Simulation summary

formula & space group & theory & result \\
\hline
CrMoO4F & P4/nmm & DFT-HSE06 & electronic dielectric constant 3.82; RI 1.95; birefringence magnitude 0.311; R (below Eg) 0.104; clamped-ion polarisability 10.6 Å³ per formula unit \\
BaCdSbF & P4/nmm & r2SCAN and r2SCAN+rVV10 & electronic dielectric constant 8.01; phonon contribution to the static permittivity 9.38; RI 2.83; birefringence magnitude 0.690; R (below Eg) 0.228; clamped-ion polarisability 17.1 Å³ per formula unit \\
monoclinic KNaSi₂O₅ & No. 14 & DFT-HSE06 & electronic dielectric constant 2.35; RI 1.53; birefringence magnitude 0.008; R (below Eg) 0.044; clamped-ion polarisability 9.02 Å³ per formula unit \\
tetragonal Al₂GeTe & No. 122 & DFT-HSE06 & electronic dielectric constant 9.79; RI 3.13; birefringence magnitude 0.027; R (below Eg) 0.266; clamped-ion polarisability 18.9 Å³ per formula unit \\
rhombohedral Ba₃CaRhO₆ & No. 167 & PBEsol+U & electronic dielectric constant 5.83; phonon contribution to the static permittivity 10.9; RI 2.41; birefringence magnitude 0.067; R (below Eg) 0.172; clamped-ion polarisability 25.4 Å³ per formula unit \\
alpha-ZrNI & - & DFT-HSE06 & electronic dielectric constant 5.60; RI 2.37; birefringence magnitude 0.434; R (below Eg) 0.165; clamped-ion polarisability 10.5 Å³ per formula unit \\
orthorhombic Sr2Ge & Pnma & DFT-r2SCAN & electronic dielectric constant 12.8; phonon contribution to the static permittivity 12.1; RI 3.58; birefringence magnitude 0.146; R (below Eg) 0.317; clamped-ion polarisability 19.2 Å³ per formula unit \\
LaMgB3O7 & Cmme & DFT-r2SCAN & electronic dielectric constant 3.38; phonon contribution to the static permittivity 9.33; RI 1.84; birefringence magnitude 0.041; R (below Eg) 0.087; clamped-ion polarisability 11.6 Å³ per formula unit \\
CaPdSeO6 & P312 & DFT-HSE06 & electronic dielectric constant 4.48; RI 2.12; birefringence magnitude 0.507; R (below Eg) 0.128; clamped-ion polarisability 13.9 Å³ per formula unit \\
orthorhombic SrSi₆N₈ & No. 44 & DFT-r2SCAN & electronic dielectric constant 4.30; phonon contribution to the static permittivity 8.49; RI 2.07; birefringence magnitude 0.054; R (below Eg) 0.122; clamped-ion polarisability 22.0 Å³ per formula unit \\
monoclinic YMnF₅ & No. 15 & r2SCAN+U and HSE06 & electronic dielectric constant 2.10; phonon contribution to the static permittivity 6.35; RI 1.45; birefringence magnitude 0.017; R (below Eg) 0.034; clamped-ion polarisability 6.96 Å³ per formula unit \\
C4H6ClLiN2 & Pca21 & r2SCAN and r2SCAN+rVV10 & electronic dielectric constant 2.28; RI 1.51; birefringence magnitude 0.143; R (below Eg) 0.041; clamped-ion polarisability 12.2 Å³ per formula unit; wavenumber of the highest-lying longitudinal polar phonon 3127 cm^-1 \\